Q: What does HSE06-D3//r2SCAN+rVV10 give for SiMe3(NMe2) adsorbed on bare amorphous HfO2 (molecular adsorbate, areal density 0.84 nm⁻²) (remark: not checked against measurements; one small patch, and a learned potential made the glass)?
A: The E<sub>ads</sub> (negative for stable adsorption) is -1.94 eV.

Q: What does transition-state theory on HSE06-D3(BJ)//r2SCAN+rVV10 with a CCSD(T) cluster correction give for the etch step (*O)3SiF + HF(g) + H2O(g) → (*O)2SiF2 + *OH + H2O(g) (HF breaking the Si-O back bond, with H2O as the proton's relay; biaxially strained by -2%) on α-cristobalite SiO2(101) with 4.9 single silanols per nm² (1.57 nm² cell) (remark: r2SCAN+rVV10 missed its lab check on barriers)?
A: The log10 of the rate constant in s⁻¹ for reaction from the adsorbed state at 25 °C is -13.5, the log10 of the rate constant in s⁻¹ for reaction from the adsorbed state at 250 °C is -2.8 and the log10 of the rate constant in s⁻¹ for reaction from the adsorbed state at 600 °C is 2.8.

Q: What does PBEsol on HSE06 geometries give for a C-on-N substitution adjacent to a Li-on-Al substitution in wurtzite AlN (P6<sub>3</sub>mc) (charge -2, spin 1/2, about C3v symmetry, nucleus: Al with 4 N at 1.90 to 1.94 Å, 2.8 Å from the atom with the most spin) (remark: the isotropic part lacks core polarization)?
A: The ²⁷Al isotropic hyperfine coupling constant is -2.50 MHz and the ²⁷Al dipolar hyperfine coupling b (A<sub>∥</sub> = a<sub>iso</sub> + 2b) is 0.96 MHz.